Simulation summary

Crystal; Method; Remark; Result
the gas-phase dissociative ionization e⁻ + GeMeI3 → GeI3 + CH3⁺ + 2 e⁻; r2SCAN-D4//ωB97X-D3(BJ); not checked against measurements; thermochemical onset at 0 K 12.81 eV
vapor-phase oxidative addition (OA) step Co(CH2CHCH2)(CO)2 + H2O → CoH(CH2CHCH2)(OH)(CO)2; transition-state theory with Eckart tunneling on PBE0-D3(BJ)//ωB97X-D3(BJ); "the same calculation in ωB97M-V missed its lab check on rates; may be far slower at low pressure"; "log10 k at 100 °C (high-pressure limit, k in cm³ molecule⁻¹ s⁻¹) -35.6; log10 k at 200 °C (high-pressure limit, k in cm³ molecule⁻¹ s⁻¹) -30.9; log10 k at 300 °C (high-pressure limit, k in cm³ molecule⁻¹ s⁻¹) -27.8; log10 k at 400 °C (high-pressure limit, k in cm³ molecule⁻¹ s⁻¹) -25.6"